## Al2ZnCu3 (Imma, orthorhombic), -2.4% biaxial strain in the (001) plane
GGA-PBEsol results
electronic DOS in a window of about ±0.4 eV centered on the Fermi energy: 0.194 states/eV per atom
strain energy: 12.93 meV/atom
mean in-plane stress σ_∥ (positive = tensile): -6.749 GPa

## ZrSnPtSe3Te3 (Cm), +0.8% biaxial strain in the (100) plane
r2SCAN+D3(BJ) results
electronic DOS in a window of about ±0.4 eV centered on the Fermi energy: 0.186 states/eV per atom
strain energy: 1.120 meV/atom
mean in-plane stress σ_∥ (positive = tensile): 0.874 GPa